Compound; Symmetry; Case; Method; Remark; Result
NbMoPt6; P-6m2; +2% uniaxial strain along [0001]; r2SCAN; -; mean atomic volume 16 A^3/atom
GeBi2Te4; -; two-dimensional (2D) nanosheet, biaxial in-plane strain ε = +2%; r2SCAN; -; "E_strain 6.068 meV per atom; mean in-plane 2D stress (positive = tensile) 1.996 N/m"
ScAlN2; P-6m2; -; r2SCAN; -; "lattice parameter a 3.524 Å; c-axis lattice parameter 4.349 Å; mass density 3.548 g/cm^3; average nearest-neighbor distance 2.035 Å; smallest separation between any aluminum atom and another atom 2.035 Å"
Zr3Mg; Pm-3n; -; PBEsol; -; minimum optical phonon frequency ω_min at the Γ point (imaginary modes negative) 82.10 cm-1
InB3N3Sb; Pmm2; under 6 GPa pressure; r2SCAN+rVV10; doubtful; electronic DOS in a window of about ±0.2 eV centered on the Fermi energy 0.229 states/eV per atom
SnGe3Si2N8; Pm; +2.25% shear strain between [001] and [010]; SevenNet-0 (machine-learned potential); -; "E_strain 1.186 meV per atom; shear component of the stress tensor 1.332 GPa"
Hf2ZrWC4; C2/m; biaxial ε_∥ = -0.5%, (100) plane; r2SCAN; -; "lattice parameter a 10.76 Å; cell length b 3.213 Å; c-axis lattice parameter 5.562 Å; mass density 11.92 g/cm^3; average nearest-neighbor distance 2.246 Å; min. Zr–1NN distance 2.298 Å"
ordered SnS1.75Se0.25; Cm; -; PBE+D3(BJ); -; "lattice parameter a 13.30 Å; cell length b 3.690 Å; c-axis lattice parameter 12.77 Å; mass density 4.696 g/cm^3; average nearest-neighbor distance 2.590 Å; conventional unit-cell parameter β 118.6 deg"